compound, symmetry, system, method, surface energy [J/m2]
HoNi5Ga7, Imm2, "(101) surface, no spin", r2SCAN, 1.41
TiZr₂N₃ (10-12) surface, P-3m1, -, r2SCAN, 1.50